DFT results

| Formula | Symmetry | System | Theory | Remark | Result |
|---|---|---|---|---|---|
| InGaZnO4 | P2/m | (V_In–W_In) defect complex, Ga and Zn ordered in rows, charge +2, spin 1, on the In site with 6 O at a mean 2.19 Å and the In site with 6 O at a mean 2.19 Å, about C2 symmetry, nucleus: Zn with 5 O at 1.95 to 2.18 Å, 2.04 Å from the atom with the most spin, mean of 2 alike | HSE06 hybrid DFT | - | eQV_zz/h (⁶⁷Zn) 8.88 MHz; EFG asymmetry parameter η 0.43; N↑ − N↓ in the atom's Voronoi cell 0.011 electrons; PAW-sphere s spin population of the atom -0.005 electrons; site-projected net spin of p character (PAW sphere) -0.004 electrons; d contribution to the site's PAW-sphere spin magnetisation 0.019 electrons |
| gas-phase bond cleavage of the GaS cation yielding Ga + S⁺ | - | - | ωB97M-V//ωB97X-D3(BJ) | not checked against measurements | dissociation energy (T = 0 K) 5.05 eV |
| Ru | P63/mmc | - | RPBE on rescaled r2SCAN geometries | not checked against measurements | bulk Sharvin conductance per unit area in the [2-1-10] direction at 300 K 1.43 ×10¹⁵ S/m² |
| amorphous Ga-Zn oxide (Ga:Zn = 1:2) | - | Ga atom (with a share of the trapped electrons; neighbours O at 1.92, 1.92 and 1.97 Å; nearest metal Zn at 2.57 Å; 1.65 Å from the defect) at an O vacancy (charge 0; the missing O was bonded to 1 Ga and 3 Zn; nearest metals Zn at 1.5 Å, Ga at 1.7 Å, Zn at 2.0 Å, Zn at 3.1 Å and Zn at 3.2 Å) | HSE06 ΔSCF on r2SCAN geometries | not checked against measurements; a learned potential made the glass | Ga 2p XPS binding energy shift vs. the mean over Ga atoms in the defect-free film -0.51 eV |
| Mg interstitial in hydrogenated amorphous silicon (a-Si:H, 10 at.% H) | - | in charge state +2, E_F = (E_VBM + E_CBM)/2, averaged over the most favourable site per cell | r2SCAN+rVV10 on r2SCAN geometries | not checked against measurements; a learned potential made the glass; the glass settled further in some cells | incorporation energy with respect to bulk Mg 0.27 eV; formation energy with μ_Mg set to the energy of an isolated Mg atom -1.55 eV |
| rutile GeO2 | P42/mnm | interstitial Cl | HSE06 hybrid DFT | a lower state may be missing; a further charge may be stable; this method missed its lab check | maximum stable charge state, q_max 3 e; lowest stable charge state q -1 e |
| gas-phase reaction BF2(OH) → BF(OH) + F | - | - | a collision-limit estimate on ωB97M(2)//PBE0-D3(BJ) | not checked against measurements | log10(k∞,max/s⁻¹) at 200 °C -59.9; log10(k∞,max/s⁻¹) at 300 °C -46.4; log10(k∞,max/s⁻¹) at 400 °C -36.9 |
| CaIrSn2 | Cmcm | after r2SCAN structural relaxation, unit cell with a < c < b | DFT (PBEsol) | - | ⟨v_F⟩ 6.25 ×10⁵ m/s |